Relaxed structures from a DFT study of ZrO2 (P42/nmc); tetragonal structure, in tension along [100]

They can include metastable forms, forms that only their symmetry keeps from distorting, and reference structures, such as a clean host or a free molecule. Many lattices were held, and may come from another functional.

The crystal (ZrO2), relaxed in r2SCAN with its tensile strain held at 1% and its other strains free:
{"group": "Pmmn", "origin": 2, "cell": {"a": 3.58, "b": 3.637, "c": 5.224}, "sites": [["O", "2b", 0.25, 0.75, 0.054], ["O", "2b", 0.25, 0.75, 0.5528], ["Zr", "2a", 0.25, 0.25, 0.2488]]}

The crystal (ZrO2), relaxed in r2SCAN with its tensile strain held at 2.5% and its other strains free:
{"group": "Pmmn", "origin": 2, "cell": {"a": 3.55, "b": 3.691, "c": 5.219}, "sites": [["O", "2b", 0.25, 0.75, 0.0553], ["O", "2b", 0.25, 0.75, 0.5525], ["Zr", "2a", 0.25, 0.25, 0.2469]]}

The crystal (ZrO2), relaxed in r2SCAN with its tensile strain held at 5% and its other strains free:
{"group": "Pmmn", "origin": 2, "cell": {"a": 3.502, "b": 3.781, "c": 5.219}, "sites": [["O", "2b", 0.25, 0.75, 0.0577], ["O", "2b", 0.25, 0.75, 0.5532], ["Zr", "2a", 0.25, 0.25, 0.2435]]}

The crystal (ZrO2), relaxed in r2SCAN with its tensile strain held at 7.5% and its other strains free:
{"group": "Pmmn", "origin": 2, "cell": {"a": 3.458, "b": 3.872, "c": 5.232}, "sites": [["O", "2b", 0.25, 0.75, 0.0609], ["O", "2b", 0.25, 0.75, 0.5556], ["Zr", "2a", 0.25, 0.25, 0.2397]]}

The crystal (ZrO2), relaxed in r2SCAN with its tensile strain held at 10% and its other strains free:
{"group": "Pmmn", "origin": 2, "cell": {"a": 3.421, "b": 3.962, "c": 5.249}, "sites": [["O", "2b", 0.25, 0.75, 0.0643], ["O", "2b", 0.25, 0.75, 0.5594], ["Zr", "2a", 0.25, 0.25, 0.2355]]}

The crystal (ZrO2), relaxed in r2SCAN with its tensile strain held at 12.5% and its other strains free:
{"group": "Pmmn", "origin": 2, "cell": {"a": 3.382, "b": 4.052, "c": 5.289}, "sites": [["O", "2b", 0.25, 0.75, 0.0682], ["O", "2b", 0.25, 0.75, 0.5655], ["Zr", "2a", 0.25, 0.25, 0.2297]]}

The crystal (ZrO2), relaxed in r2SCAN with its tensile strain held at 15% and its other strains free:
{"group": "Pmmn", "origin": 2, "cell": {"a": 3.347, "b": 4.142, "c": 5.354}, "sites": [["O", "2b", 0.25, 0.75, 0.0731], ["O", "2b", 0.25, 0.75, 0.5746], ["Zr", "2a", 0.25, 0.25, 0.2225]]}

The crystal (ZrO2), relaxed in r2SCAN with its tensile strain held at 17.5% and its other strains free:
{"group": "Pmmn", "origin": 2, "cell": {"a": 3.316, "b": 4.232, "c": 5.433}, "sites": [["O", "2b", 0.25, 0.75, 0.0776], ["O", "2b", 0.25, 0.75, 0.5851], ["Zr", "2a", 0.25, 0.25, 0.2143]]}

The crystal (ZrO2), relaxed in r2SCAN with its tensile strain held at 20% and its other strains free:
{"group": "Pmmn", "origin": 2, "cell": {"a": 3.289, "b": 4.322, "c": 5.517}, "sites": [["O", "2b", 0.25, 0.75, 0.0801], ["O", "2b", 0.25, 0.75, 0.5944], ["Zr", "2a", 0.25, 0.25, 0.2067]]}

The crystal (ZrO2), relaxed in r2SCAN with its tensile strain held at 22.5% and its other strains free:
{"group": "Pmmn", "origin": 2, "cell": {"a": 3.268, "b": 4.412, "c": 5.583}, "sites": [["O", "2b", 0.25, 0.75, 0.0818], ["O", "2b", 0.25, 0.75, 0.6016], ["Zr", "2a", 0.25, 0.25, 0.2007]]}

The crystal (ZrO2), relaxed in r2SCAN with its tensile strain held at 25% and its other strains free:
{"group": "Pmmn", "origin": 2, "cell": {"a": 3.252, "b": 4.502, "c": 5.619}, "sites": [["O", "2b", 0.25, 0.75, 0.083], ["O", "2b", 0.25, 0.75, 0.6065], ["Zr", "2a", 0.25, 0.25, 0.1959]]}

The crystal (ZrO2), relaxed in r2SCAN with its tensile strain held at 27.5% and its other strains free:
{"group": "Pmmn", "origin": 2, "cell": {"a": 3.239, "b": 4.592, "c": 5.636}, "sites": [["O", "2b", 0.25, 0.75, 0.0827], ["O", "2b", 0.25, 0.75, 0.6084], ["Zr", "2a", 0.25, 0.25, 0.1931]]}

The crystal (ZrO2), relaxed in r2SCAN with its tensile strain held at 30% and its other strains free:
{"group": "Pmmn", "origin": 2, "cell": {"a": 3.223, "b": 4.682, "c": 5.656}, "sites": [["O", "2b", 0.25, 0.75, 0.0825], ["O", "2b", 0.25, 0.75, 0.6107], ["Zr", "2a", 0.25, 0.25, 0.1897]]}

The crystal (ZrO2), relaxed in r2SCAN with its tensile strain held at 37.5% and its other strains free:
{"group": "Pmmn", "origin": 2, "cell": {"a": 3.197, "b": 4.952, "c": 5.68}, "sites": [["O", "2b", 0.25, 0.75, 0.0799], ["O", "2b", 0.25, 0.75, 0.6127], ["Zr", "2a", 0.25, 0.25, 0.1848]]}

The crystal (ZrO2), relaxed in r2SCAN with its tensile strain held at 40% and its other strains free:
{"group": "Pmmn", "origin": 2, "cell": {"a": 3.187, "b": 5.042, "c": 5.685}, "sites": [["O", "2b", 0.25, 0.75, 0.0779], ["O", "2b", 0.25, 0.75, 0.6124], ["Zr", "2a", 0.25, 0.25, 0.1839]]}

The crystal (ZrO2), relaxed in r2SCAN with its tensile strain held at 35% and its other strains free:
{"group": "Pmmn", "origin": 2, "cell": {"a": 3.204, "b": 4.862, "c": 5.671}, "sites": [["O", "2b", 0.25, 0.75, 0.0806], ["O", "2b", 0.25, 0.75, 0.6121], ["Zr", "2a", 0.25, 0.25, 0.1863]]}

The crystal (ZrO2), relaxed in r2SCAN with its tensile strain held at 32.5% and its other strains free:
{"group": "Pmmn", "origin": 2, "cell": {"a": 3.214, "b": 4.772, "c": 5.669}, "sites": [["O", "2b", 0.25, 0.75, 0.0815], ["O", "2b", 0.25, 0.75, 0.6118], ["Zr", "2a", 0.25, 0.25, 0.1878]]}

The crystal (ZrO2), relaxed in PBEsol with its tensile strain held at 1% and its other strains free:
{"group": "Pmmn", "origin": 2, "cell": {"a": 3.565, "b": 3.621, "c": 5.175}, "sites": [["O", "2b", 0.25, 0.75, 0.0497], ["O", "2b", 0.25, 0.75, 0.5481], ["Zr", "2a", 0.25, 0.25, 0.2489]]}

The crystal (ZrO2), relaxed in PBEsol with its tensile strain held at 2.5% and its other strains free:
{"group": "Pmmn", "origin": 2, "cell": {"a": 3.534, "b": 3.675, "c": 5.17}, "sites": [["O", "2b", 0.25, 0.75, 0.0512], ["O", "2b", 0.25, 0.75, 0.5476], ["Zr", "2a", 0.25, 0.25, 0.2473]]}

The crystal (ZrO2), relaxed in PBEsol with its tensile strain held at 5% and its other strains free:
{"group": "Pmmn", "origin": 2, "cell": {"a": 3.488, "b": 3.765, "c": 5.164}, "sites": [["O", "2b", 0.25, 0.75, 0.0534], ["O", "2b", 0.25, 0.75, 0.547], ["Zr", "2a", 0.25, 0.25, 0.2444]]}

The crystal (ZrO2), relaxed in PBEsol with its tensile strain held at 7.5% and its other strains free:
{"group": "Pmmn", "origin": 2, "cell": {"a": 3.446, "b": 3.854, "c": 5.17}, "sites": [["O", "2b", 0.25, 0.75, 0.0566], ["O", "2b", 0.25, 0.75, 0.5486], ["Zr", "2a", 0.25, 0.25, 0.2413]]}

The crystal (ZrO2), relaxed in PBEsol with its tensile strain held at 10% and its other strains free:
{"group": "Pmmn", "origin": 2, "cell": {"a": 3.407, "b": 3.944, "c": 5.187}, "sites": [["O", "2b", 0.25, 0.75, 0.0602], ["O", "2b", 0.25, 0.75, 0.5519], ["Zr", "2a", 0.25, 0.25, 0.2372]]}

The crystal (ZrO2), relaxed in PBEsol with its tensile strain held at 12.5% and its other strains free:
{"group": "Pmmn", "origin": 2, "cell": {"a": 3.371, "b": 4.033, "c": 5.218}, "sites": [["O", "2b", 0.25, 0.75, 0.0647], ["O", "2b", 0.25, 0.75, 0.5576], ["Zr", "2a", 0.25, 0.25, 0.2323]]}

The crystal (ZrO2), relaxed in PBEsol with its tensile strain held at 15% and its other strains free:
{"group": "Pmmn", "origin": 2, "cell": {"a": 3.337, "b": 4.123, "c": 5.278}, "sites": [["O", "2b", 0.25, 0.75, 0.0705], ["O", "2b", 0.25, 0.75, 0.5672], ["Zr", "2a", 0.25, 0.25, 0.2251]]}

The crystal (ZrO2), relaxed in PBEsol with its tensile strain held at 17.5% and its other strains free:
{"group": "Pmmn", "origin": 2, "cell": {"a": 3.303, "b": 4.213, "c": 5.375}, "sites": [["O", "2b", 0.25, 0.75, 0.0768], ["O", "2b", 0.25, 0.75, 0.5804], ["Zr", "2a", 0.25, 0.25, 0.2156]]}

The crystal (ZrO2), relaxed in PBEsol with its tensile strain held at 20% and its other strains free:
{"group": "Pmmn", "origin": 2, "cell": {"a": 3.272, "b": 4.302, "c": 5.495}, "sites": [["O", "2b", 0.25, 0.75, 0.081], ["O", "2b", 0.25, 0.75, 0.5939], ["Zr", "2a", 0.25, 0.25, 0.2056]]}

The crystal (ZrO2), relaxed in PBEsol with its tensile strain held at 22.5% and its other strains free:
{"group": "Pmmn", "origin": 2, "cell": {"a": 3.251, "b": 4.392, "c": 5.567}, "sites": [["O", "2b", 0.25, 0.75, 0.083], ["O", "2b", 0.25, 0.75, 0.602], ["Zr", "2a", 0.25, 0.25, 0.1993]]}

The crystal (ZrO2), relaxed in PBEsol with its tensile strain held at 25% and its other strains free:
{"group": "Pmmn", "origin": 2, "cell": {"a": 3.236, "b": 4.482, "c": 5.6}, "sites": [["O", "2b", 0.25, 0.75, 0.0843], ["O", "2b", 0.25, 0.75, 0.6065], ["Zr", "2a", 0.25, 0.25, 0.1945]]}

The crystal (ZrO2), relaxed in PBEsol with its tensile strain held at 27.5% and its other strains free:
{"group": "Pmmn", "origin": 2, "cell": {"a": 3.222, "b": 4.571, "c": 5.636}, "sites": [["O", "2b", 0.25, 0.75, 0.0849], ["O", "2b", 0.25, 0.75, 0.6106], ["Zr", "2a", 0.25, 0.25, 0.1902]]}

The crystal (ZrO2), relaxed in PBEsol with its tensile strain held at 30% and its other strains free:
{"group": "Pmmn", "origin": 2, "cell": {"a": 3.21, "b": 4.661, "c": 5.661}, "sites": [["O", "2b", 0.25, 0.75, 0.0845], ["O", "2b", 0.25, 0.75, 0.6132], ["Zr", "2a", 0.25, 0.25, 0.1872]]}

The crystal (ZrO2), relaxed in PBEsol with its tensile strain held at 32.5% and its other strains free:
{"group": "Pmmn", "origin": 2, "cell": {"a": 3.199, "b": 4.751, "c": 5.683}, "sites": [["O", "2b", 0.25, 0.75, 0.0836], ["O", "2b", 0.25, 0.75, 0.615], ["Zr", "2a", 0.25, 0.25, 0.1848]]}

The crystal (ZrO2), relaxed in PBEsol with its tensile strain held at 37.5% and its other strains free:
{"group": "Pmmn", "origin": 2, "cell": {"a": 3.181, "b": 4.93, "c": 5.717}, "sites": [["O", "2b", 0.25, 0.75, 0.0817], ["O", "2b", 0.25, 0.75, 0.6178], ["Zr", "2a", 0.25, 0.25, 0.1809]]}

The crystal (ZrO2), relaxed in PBEsol with its tensile strain held at 40% and its other strains free:
{"group": "Pmmn", "origin": 2, "cell": {"a": 3.173, "b": 5.019, "c": 5.722}, "sites": [["O", "2b", 0.25, 0.75, 0.0807], ["O", "2b", 0.25, 0.75, 0.6178], ["Zr", "2a", 0.25, 0.25, 0.1798]]}

The crystal (ZrO2), relaxed in PBEsol with its tensile strain held at 35% and its other strains free:
{"group": "Pmmn", "origin": 2, "cell": {"a": 3.189, "b": 4.84, "c": 5.704}, "sites": [["O", "2b", 0.25, 0.75, 0.0829], ["O", "2b", 0.25, 0.75, 0.6169], ["Zr", "2a", 0.25, 0.25, 0.1825]]}

The crystal (ZrO2), relaxed in RPBE with its tensile strain held at 1% and its other strains free:
{"group": "Pmmn", "origin": 2, "cell": {"a": 3.622, "b": 3.682, "c": 5.371}, "sites": [["O", "2b", 0.25, 0.75, 0.0648], ["O", "2b", 0.25, 0.75, 0.5646], ["Zr", "2a", 0.25, 0.25, 0.2481]]}

The crystal (ZrO2), relaxed in RPBE with its tensile strain held at 2.5% and its other strains free:
{"group": "Pmmn", "origin": 2, "cell": {"a": 3.588, "b": 3.737, "c": 5.374}, "sites": [["O", "2b", 0.25, 0.75, 0.0659], ["O", "2b", 0.25, 0.75, 0.5656], ["Zr", "2a", 0.25, 0.25, 0.2452]]}

The crystal (ZrO2), relaxed in RPBE with its tensile strain held at 5% and its other strains free:
{"group": "Pmmn", "origin": 2, "cell": {"a": 3.534, "b": 3.828, "c": 5.395}, "sites": [["O", "2b", 0.25, 0.75, 0.0686], ["O", "2b", 0.25, 0.75, 0.5693], ["Zr", "2a", 0.25, 0.25, 0.2398]]}

The crystal (ZrO2), relaxed in RPBE with its tensile strain held at 7.5% and its other strains free:
{"group": "Pmmn", "origin": 2, "cell": {"a": 3.481, "b": 3.919, "c": 5.459}, "sites": [["O", "2b", 0.25, 0.75, 0.0728], ["O", "2b", 0.25, 0.75, 0.5773], ["Zr", "2a", 0.25, 0.25, 0.2324]]}

The crystal (ZrO2), relaxed in RPBE with its tensile strain held at 10% and its other strains free:
{"group": "Pmmn", "origin": 2, "cell": {"a": 3.42, "b": 4.01, "c": 5.64}, "sites": [["O", "2b", 0.25, 0.75, 0.0787], ["O", "2b", 0.25, 0.75, 0.5953], ["Zr", "2a", 0.25, 0.25, 0.2194]]}

The crystal (ZrO2), relaxed in RPBE with its tensile strain held at 6.25% and its other strains free:
{"group": "Pmmn", "origin": 2, "cell": {"a": 3.507, "b": 3.873, "c": 5.424}, "sites": [["O", "2b", 0.25, 0.75, 0.0706], ["O", "2b", 0.25, 0.75, 0.5729], ["Zr", "2a", 0.25, 0.25, 0.2363]]}

The crystal (ZrO2), relaxed in RPBE with its tensile strain held at 8.75% and its other strains free:
{"group": "Pmmn", "origin": 2, "cell": {"a": 3.452, "b": 3.965, "c": 5.525}, "sites": [["O", "2b", 0.25, 0.75, 0.0756], ["O", "2b", 0.25, 0.75, 0.5845], ["Zr", "2a", 0.25, 0.25, 0.227]]}

The crystal (ZrO2), relaxed in RPBE with its tensile strain held at 8.12% and its other strains free:
{"group": "Pmmn", "origin": 2, "cell": {"a": 3.467, "b": 3.942, "c": 5.49}, "sites": [["O", "2b", 0.25, 0.75, 0.0742], ["O", "2b", 0.25, 0.75, 0.5807], ["Zr", "2a", 0.25, 0.25, 0.2299]]}
